Relaxed structures from a DFT study of SiH3CH3 adsorbed on Si-terminated C54-TiSi2(111) precovered with 8.8 Si per nm²

They can include metastable forms and reference structures, such as a clean host or a free molecule. Learned potentials proposed many of the starting structures, and made any amorphous part.

A slab (CH6Si61Ti24), relaxed in rev-vdW-DF2 with the first 30 atoms held:
92
Lattice="11.8869 0 0 -3.2621 11.4608 0 0 0 25" pbc="T T F"
Si 0.07 2.651 6
Si 6.014 2.651 6
Si 2.945 6.471 6
Si 8.889 6.471 6
Si -0.123 10.292 6
Si 5.82 10.292 6
Si 3.042 1.896 6.934
Si 8.986 1.896 6.934
Si -0.026 5.716 6.934
Si 5.917 5.716 6.934
Si 2.849 9.536 6.934
Si 8.792 9.536 6.934
Ti 5.072 0.384 7.256
Ti 11.016 0.384 7.256
Ti 2.004 4.204 7.256
Ti 7.947 4.204 7.256
Ti -1.065 8.024 7.256
Ti 4.879 8.024 7.256
Ti -0.968 3.448 8.19
Ti 4.975 3.448 8.19
Ti 1.907 7.269 8.19
Ti 7.85 7.269 8.19
Ti -1.162 11.089 8.19
Ti 4.782 11.089 8.19
Si 1.062 1.936 8.512
Si 7.005 1.936 8.512
Si 3.937 5.757 8.512
Si 9.88 5.757 8.512
Si 0.868 9.577 8.512
Si 6.812 9.577 8.512
Si 4.015 1.183 9.428
Si 9.959 1.183 9.428
Si 0.949 5.003 9.427
Si 6.891 5.004 9.427
Si -2.121 8.824 9.427
Si 3.823 8.824 9.428
Si 2.915 3.441 9.703
Si 8.857 3.442 9.701
Si -0.153 7.261 9.7
Si 5.789 7.262 9.702
Si 2.721 11.082 9.703
Si 8.665 11.082 9.703
Si -0.038 2.656 10.683
Si 5.903 2.654 10.684
Si 2.836 6.475 10.684
Si 8.777 6.474 10.682
Si -0.235 10.294 10.684
Si 5.71 10.295 10.686
Ti 2.023 1.159 10.993
Ti 7.968 1.16 10.993
Ti -1.045 4.982 10.988
Ti 4.898 4.979 10.991
Ti 1.83 8.8 10.989
Ti 7.773 8.799 10.989
Ti 4.931 0.384 11.933
Ti 10.875 0.387 11.932
Ti 1.864 4.205 11.933
Ti 7.806 4.205 11.931
Ti -1.204 8.024 11.927
Ti 4.739 8.026 11.932
Si 3.923 2.741 12.175
Si 9.868 2.746 12.165
Si 0.856 6.562 12.173
Si 6.798 6.563 12.173
Si -2.216 10.381 12.177
Si 3.73 10.383 12.176
Si 0.953 1.891 13.206
Si 6.897 1.892 13.202
Si 3.831 5.714 13.201
Si 9.773 5.716 13.198
Si 0.765 9.533 13.199
Si 6.709 9.535 13.202
Si 2.863 0.42 13.568
Si 8.81 0.423 13.571
Si -0.204 4.248 13.563
Si 5.741 4.243 13.569
Si 2.673 8.063 13.567
Si 8.619 8.062 13.565
Si 4.801 1.963 14.347
Si 10.734 1.974 14.334
Si 1.734 5.784 14.345
Si 7.676 5.785 14.343
Si -1.33 9.591 14.342
Si 4.611 9.603 14.347
H 7.79 10.757 15.782
H 1.825 0.289 16.945
H 0.64 1.595 17.188
Si 8.153 10.827 17.234
C 0.93 0.584 17.512
H 8.54 9.45 17.667
H 6.93 11.243 17.985
H 1.198 0.631 18.577

A slab (CH6Si61Ti24), relaxed in rev-vdW-DF2 with the first 30 atoms held:
92
Lattice="11.8869 0 0 -3.2621 11.4608 0 0 0 25" pbc="T T F"
Si 0.07 2.651 6
Si 6.014 2.651 6
Si 2.945 6.471 6
Si 8.889 6.471 6
Si -0.123 10.292 6
Si 5.82 10.292 6
Si 3.042 1.896 6.934
Si 8.986 1.896 6.934
Si -0.026 5.716 6.934
Si 5.917 5.716 6.934
Si 2.849 9.536 6.934
Si 8.792 9.536 6.934
Ti 5.072 0.384 7.256
Ti 11.016 0.384 7.256
Ti 2.004 4.204 7.256
Ti 7.947 4.204 7.256
Ti -1.065 8.024 7.256
Ti 4.879 8.024 7.256
Ti -0.968 3.448 8.19
Ti 4.975 3.448 8.19
Ti 1.907 7.269 8.19
Ti 7.85 7.269 8.19
Ti -1.162 11.089 8.19
Ti 4.782 11.089 8.19
Si 1.062 1.936 8.512
Si 7.005 1.936 8.512
Si 3.937 5.757 8.512
Si 9.88 5.757 8.512
Si 0.868 9.577 8.512
Si 6.812 9.577 8.512
Si 4.017 1.183 9.427
Si 9.959 1.184 9.427
Si 0.948 5.004 9.427
Si 6.891 5.004 9.428
Si -2.12 8.824 9.428
Si 3.821 8.824 9.428
Si 2.915 3.441 9.7
Si 8.858 3.441 9.702
Si -0.153 7.262 9.703
Si 5.789 7.263 9.703
Si 2.721 11.082 9.703
Si 8.664 11.082 9.701
Si -0.041 2.654 10.682
Si 5.904 2.655 10.684
Si 2.832 6.474 10.685
Si 8.779 6.475 10.685
Si -0.232 10.297 10.683
Si 5.71 10.294 10.684
Ti 2.024 1.161 10.988
Ti 7.967 1.159 10.991
Ti -1.045 4.979 10.988
Ti 4.898 4.98 10.99
Ti 1.83 8.8 10.994
Ti 7.775 8.801 10.993
Ti 4.933 0.384 11.933
Ti 10.875 0.386 11.931
Ti 1.865 4.204 11.927
Ti 7.807 4.206 11.931
Ti -1.205 8.028 11.931
Ti 4.737 8.025 11.933
Si 3.924 2.742 12.173
Si 9.867 2.743 12.172
Si 0.852 6.56 12.181
Si 6.799 6.563 12.175
Si -2.211 10.387 12.168
Si 3.73 10.382 12.174
Si 0.956 1.897 13.198
Si 6.9 1.894 13.201
Si 3.83 5.712 13.199
Si 9.777 5.716 13.2
Si 0.759 9.531 13.206
Si 6.704 9.532 13.202
Si 2.864 0.426 13.563
Si 8.81 0.422 13.568
Si -0.199 4.244 13.561
Si 5.74 4.242 13.566
Si 2.67 8.061 13.571
Si 8.619 8.067 13.571
Si 4.802 1.963 14.344
Si 10.746 1.962 14.341
Si 7.677 5.784 14.344
Si -1.343 9.613 14.34
Si 4.608 9.603 14.346
Si 1.737 5.776 14.35
H -0.911 7 15.774
H 9.772 4.357 16.761
H -0.389 4.342 17.195
Si -1.283 6.667 17.187
C -1.36 4.807 17.424
H 9.28 7.302 17.466
H -0.257 7.282 18.082
H 10.264 4.556 18.461

A slab (CH6Si61Ti24), relaxed in rev-vdW-DF2 with the first 30 atoms held:
92
Lattice="11.8869 0 0 -3.2621 11.4608 0 0 0 25" pbc="T T F"
Si 0.07 2.651 6
Si 6.014 2.651 6
Si 2.945 6.471 6
Si 8.889 6.471 6
Si -0.123 10.292 6
Si 5.82 10.292 6
Si 3.042 1.896 6.934
Si 8.986 1.896 6.934
Si -0.026 5.716 6.934
Si 5.917 5.716 6.934
Si 2.849 9.536 6.934
Si 8.792 9.536 6.934
Ti 5.072 0.384 7.256
Ti 11.016 0.384 7.256
Ti 2.004 4.204 7.256
Ti 7.947 4.204 7.256
Ti -1.065 8.024 7.256
Ti 4.879 8.024 7.256
Ti -0.968 3.448 8.19
Ti 4.975 3.448 8.19
Ti 1.907 7.269 8.19
Ti 7.85 7.269 8.19
Ti -1.162 11.089 8.19
Ti 4.782 11.089 8.19
Si 1.062 1.936 8.512
Si 7.005 1.936 8.512
Si 3.937 5.757 8.512
Si 9.88 5.757 8.512
Si 0.868 9.577 8.512
Si 6.812 9.577 8.512
Si 4.015 1.183 9.428
Si 9.96 1.183 9.428
Si 0.948 5.003 9.428
Si 6.89 5.004 9.427
Si -2.121 8.824 9.427
Si 3.822 8.825 9.428
Si 2.914 3.442 9.702
Si 8.858 3.441 9.701
Si -0.154 7.262 9.702
Si 5.789 7.262 9.702
Si 2.72 11.083 9.702
Si 8.665 11.082 9.703
Si -0.039 2.655 10.684
Si 5.903 2.655 10.684
Si 2.835 6.475 10.684
Si 8.778 6.474 10.682
Si -0.235 10.295 10.684
Si 5.71 10.296 10.683
Ti 2.023 1.16 10.992
Ti 7.967 1.16 10.991
Ti -1.045 4.98 10.989
Ti 4.898 4.98 10.991
Ti 1.829 8.8 10.991
Ti 7.773 8.799 10.99
Ti 4.931 0.385 11.932
Ti 10.876 0.385 11.933
Ti 1.864 4.206 11.932
Ti 7.807 4.205 11.93
Ti -1.205 8.025 11.931
Ti 4.738 8.026 11.933
Si 3.923 2.743 12.174
Si 9.868 2.743 12.17
Si 0.855 6.562 12.173
Si 6.799 6.562 12.172
Si -2.215 10.382 12.176
Si 3.731 10.384 12.17
Si 0.955 1.893 13.203
Si 6.898 1.895 13.2
Si 3.832 5.714 13.202
Si 9.773 5.714 13.2
Si 0.763 9.535 13.2
Si 6.706 9.533 13.198
Si 2.865 0.422 13.569
Si 8.809 0.425 13.569
Si -0.203 4.246 13.566
Si 5.743 4.244 13.569
Si 2.671 8.063 13.569
Si 8.615 8.061 13.566
Si 4.801 1.963 14.344
Si 10.741 1.97 14.342
Si 1.734 5.785 14.345
Si 7.677 5.78 14.343
Si -1.332 9.598 14.346
Si 4.605 9.605 14.339
H 7.869 10.623 15.994
H 6.369 7.991 16.623
C 7.559 10.477 17.041
H 8.725 7.952 17.178
H 6.593 10.983 17.183
Si 7.429 8.648 17.449
H 8.303 10.971 17.683
H 7.083 8.458 18.89

A slab (CH6Si61Ti24), relaxed in rev-vdW-DF2 with the first 30 atoms held:
92
Lattice="11.8869 0 0 -3.2621 11.4608 0 0 0 25" pbc="T T F"
Si 0.07 2.651 6
Si 6.014 2.651 6
Si 2.945 6.471 6
Si 8.889 6.471 6
Si -0.123 10.292 6
Si 5.82 10.292 6
Si 3.042 1.896 6.934
Si 8.986 1.896 6.934
Si -0.026 5.716 6.934
Si 5.917 5.716 6.934
Si 2.849 9.536 6.934
Si 8.792 9.536 6.934
Ti 5.072 0.384 7.256
Ti 11.016 0.384 7.256
Ti 2.004 4.204 7.256
Ti 7.947 4.204 7.256
Ti -1.065 8.024 7.256
Ti 4.879 8.024 7.256
Ti -0.968 3.448 8.19
Ti 4.975 3.448 8.19
Ti 1.907 7.269 8.19
Ti 7.85 7.269 8.19
Ti -1.162 11.089 8.19
Ti 4.782 11.089 8.19
Si 1.062 1.936 8.512
Si 7.005 1.936 8.512
Si 3.937 5.757 8.512
Si 9.88 5.757 8.512
Si 0.868 9.577 8.512
Si 6.812 9.577 8.512
Si 4.016 1.184 9.428
Si 9.96 1.183 9.427
Si 0.947 5.004 9.428
Si 6.891 5.003 9.428
Si -2.12 8.824 9.428
Si 3.822 8.824 9.427
Si 2.914 3.442 9.702
Si 8.858 3.442 9.703
Si -0.154 7.262 9.702
Si 5.789 7.262 9.701
Si 2.721 11.082 9.702
Si 8.665 11.082 9.702
Si -0.041 2.654 10.684
Si 5.904 2.655 10.683
Si 2.834 6.475 10.684
Si 8.779 6.475 10.684
Si -0.233 10.295 10.684
Si 5.71 10.294 10.682
Ti 2.023 1.16 10.99
Ti 7.967 1.158 10.99
Ti -1.045 4.98 10.992
Ti 4.899 4.98 10.991
Ti 1.83 8.8 10.991
Ti 7.774 8.8 10.989
Ti 4.932 0.385 11.933
Ti 10.875 0.384 11.931
Ti 1.863 4.206 11.932
Ti 7.807 4.206 11.933
Ti -1.204 8.026 11.932
Ti 4.739 8.025 11.93
Si 3.924 2.744 12.171
Si 9.866 2.741 12.176
Si 0.855 6.563 12.174
Si 6.799 6.563 12.17
Si -2.213 10.383 12.173
Si 3.731 10.382 12.172
Si 0.957 1.894 13.2
Si 6.899 1.893 13.198
Si 3.83 5.715 13.2
Si 9.773 5.714 13.203
Si 0.763 9.534 13.202
Si 6.705 9.534 13.2
Si 2.865 0.422 13.569
Si 8.809 0.42 13.566
Si -0.204 4.242 13.569
Si 5.74 4.245 13.569
Si 2.674 8.064 13.569
Si 8.616 8.066 13.566
Si 4.798 1.964 14.339
Si 10.748 1.958 14.345
Si 1.733 5.783 14.344
Si 7.673 5.791 14.342
Si -1.335 9.605 14.345
Si 4.608 9.6 14.343
H 8.07 2.98 15.986
H 6.568 0.353 16.628
C 7.77 2.835 17.036
H 8.928 0.307 17.165
H 6.807 3.346 17.188
Si 7.637 1.007 17.446
H 8.522 3.326 17.67
H 7.302 0.819 18.889

A slab (CH6Si61Ti24), relaxed in rev-vdW-DF2 with the first 30 atoms held:
92
Lattice="11.8869 0 0 -3.2621 11.4608 0 0 0 25" pbc="T T F"
Si 0.07 2.651 6
Si 6.014 2.651 6
Si 2.945 6.471 6
Si 8.889 6.471 6
Si -0.123 10.292 6
Si 5.82 10.292 6
Si 3.042 1.896 6.934
Si 8.986 1.896 6.934
Si -0.026 5.716 6.934
Si 5.917 5.716 6.934
Si 2.849 9.536 6.934
Si 8.792 9.536 6.934
Ti 5.072 0.384 7.256
Ti 11.016 0.384 7.256
Ti 2.004 4.204 7.256
Ti 7.947 4.204 7.256
Ti -1.065 8.024 7.256
Ti 4.879 8.024 7.256
Ti -0.968 3.448 8.19
Ti 4.975 3.448 8.19
Ti 1.907 7.269 8.19
Ti 7.85 7.269 8.19
Ti -1.162 11.089 8.19
Ti 4.782 11.089 8.19
Si 1.062 1.936 8.512
Si 7.005 1.936 8.512
Si 3.937 5.757 8.512
Si 9.88 5.757 8.512
Si 0.868 9.577 8.512
Si 6.812 9.577 8.512
Si 4.015 1.183 9.428
Si 9.96 1.184 9.428
Si 0.949 5.003 9.427
Si 6.891 5.004 9.427
Si -2.12 8.824 9.427
Si 3.823 8.824 9.428
Si 2.915 3.441 9.703
Si 8.857 3.442 9.701
Si -0.153 7.261 9.7
Si 5.789 7.262 9.701
Si 2.721 11.083 9.703
Si 8.665 11.082 9.703
Si -0.038 2.656 10.683
Si 5.903 2.654 10.684
Si 2.835 6.475 10.684
Si 8.777 6.474 10.682
Si -0.236 10.294 10.685
Si 5.71 10.295 10.685
Ti 2.023 1.16 10.994
Ti 7.968 1.16 10.994
Ti -1.045 4.982 10.988
Ti 4.898 4.98 10.991
Ti 1.83 8.8 10.99
Ti 7.773 8.799 10.988
Ti 4.93 0.384 11.933
Ti 10.875 0.387 11.931
Ti 1.864 4.205 11.933
Ti 7.806 4.206 11.931
Ti -1.204 8.024 11.927
Ti 4.739 8.026 11.931
Si 3.924 2.742 12.174
Si 9.869 2.746 12.168
Si 0.855 6.562 12.173
Si 6.798 6.563 12.172
Si -2.217 10.381 12.181
Si 3.73 10.383 12.175
Si 0.952 1.89 13.206
Si 6.897 1.891 13.202
Si 3.832 5.714 13.201
Si 9.775 5.717 13.198
Si 0.761 9.532 13.199
Si 6.709 9.536 13.2
Si 2.864 0.42 13.571
Si 8.813 0.427 13.571
Si -0.205 4.246 13.563
Si 5.741 4.242 13.568
Si 2.672 8.063 13.566
Si 8.619 8.063 13.56
Si 4.801 1.963 14.346
Si 10.738 1.972 14.34
Si 1.734 5.783 14.344
Si 7.677 5.782 14.34
Si 4.609 9.604 14.345
Si -1.332 9.596 14.35
H 7.912 10.821 15.762
H 6.725 8.178 16.766
H 8.457 8.165 17.176
Si 7.56 10.488 17.18
C 7.489 8.629 17.418
H 6.239 11.122 17.477
H 8.598 11.105 18.059
H 7.24 8.377 18.459
